Task: estimate the hybrid DFT (HSE06) result for the oxygen-oxygen pair (O_{N}–O_{N}) in h-BN (P63/mmc) (at the measured lattice, charge -1, spin 1/2, about C1 symmetry, nucleus: B with 3 N at 1.44 to 1.48 Å, 3.47 Å from the atom with the most spin) (remark: in a test radical the isotropic part was over 25% off the all-electron value).
Answer: isotropic ¹¹B hyperfine coupling a 3.57 MHz and axial ¹¹B hyperfine coupling b (A∥ = a + 2b) 2.21 MHz